Simulation summary

We ran r²SCAN+rVV10 on the initially bare amorphous InGaZnO4 surface at an adsorbed HBr coverage of 12.0 nm⁻² (surface area of 1.16 nm² per cell) (remark: a rebuilt layer, which a real surface needn't reach; from a provisional projection; one patch of a glass that a learned potential made) and found that its mean ICOHP of the intact back bonds to O before the modification (lifted surface In bonded to 3 Br of the added atoms) is -2.35 eV and its mean ICOHP of the intact back bonds to O after the modification (lifted surface In bonded to 3 Br of the added atoms) is -2.62 eV.
We ran r²SCAN+rVV10 on amorphous HfO2 with 6.7 OH/nm² after adsorption of 6.7 HF/nm² (surface area of 1.20 nm² per cell) (remark: a rebuilt layer, which a real surface needn't reach; from a provisional projection; one patch of a glass that a learned potential made) and found that its mean ICOHP of the intact back bonds to O before the modification (surface Hf bonded to 1 F of the added atoms) is -4.57 eV and its mean ICOHP of the intact back bonds to O after the modification (surface Hf bonded to 1 F of the added atoms) is -4.49 eV.
When SiO2(101) (α-cristobalite, 4.9 F/nm² termination + 3.7 adsorbed HF/nm²) (surface area of 1.63 nm² per cell) is calculated with r²SCAN+rVV10 (remark: a rebuilt layer, which a real surface needn't reach; from a provisional projection), the mean ICOHP of the intact back bonds to O before the modification (surface Si bonded to 1 F of the added atoms) is -9.08 eV and the mean ICOHP of the intact back bonds to O after the modification (surface Si bonded to 1 F of the added atoms) is -9.24 eV.
We ran r²SCAN+rVV10 on the hydroxylated anatase TiO2(001) surface bearing 4.7 terminal OH/nm², after 1.6 OH/nm² were substituted by F (surface area of 1.28 nm² per cell) (remark: a rebuilt layer, which a real surface needn't reach; from a provisional projection) and found that its mean ICOHP of the intact back bonds to O before the modification (surface Ti bonded to 1 F of the added atoms) is -4.20 eV and its mean ICOHP of the intact back bonds to O after the modification (surface Ti bonded to 1 F of the added atoms) is -4.42 eV.